Computed values

Calculations on the B_C-P_Si complex in zincblende SiC (3C polytype, charge +1, spin 1/2, about Cs symmetry, nucleus: Si with 3 C at 1.89 Å and 1 B at 1.95 Å, 1.95 Å from the atom with the most spin) with DFT-HSE06 (remark: probably depends on the cell's size; the isotropic part lacks core polarization) yield a smallest-magnitude principal value of the ²⁹Si hyperfine tensor of 19.4 MHz, a ²⁹Si A-tensor principal component of second-largest magnitude of 19.4 MHz and a largest-magnitude principal component of A(²⁹Si) of 21.0 MHz.
With DFT-HSE06, we obtain for Au on Si's site next to Se on Si's site in diamond cubic Si [Fd-3m] (charge +1, spin 1, about C3v symmetry, nucleus: Si with 4 Si at 2.35 to 2.36 Å, 5.92 Å from the atom with the most spin, mean of 6 alike) (remark: the ground state is unsure; the isotropic part lacks core polarization) a smallest-magnitude principal value of the ²⁹Si hyperfine tensor of -8.43 MHz, a ²⁹Si A-tensor principal component of second-largest magnitude of -8.73 MHz and a largest-magnitude principal component of A(²⁹Si) of -15.6 MHz.